## ordered Cd0.5Zn3.5CoO5 (P3m1, No. 156)
r2SCAN results
theoretical E_CBM − E_VBM over the mesh k-points only (may exceed the true Eg, taken as 0 if below 0.1 eV): 0.00 eV

## ordered Zr0.5Ti0.5Ge (Amm2, No. 38), uniaxially strained by +1.5% along [100]
PBE results
volume per atom: 17.9 Å³ per atom

## Co3Pt2Ni3 (Pm), +1.5% uniaxial strain along [010]
PBEsol results
net spin moment: 0.96 μB/atom

## β-quartz GeO2
r2SCAN results
remark: doubtful
ΔE (vs. Fd-3m phase): -59.75 meV per atom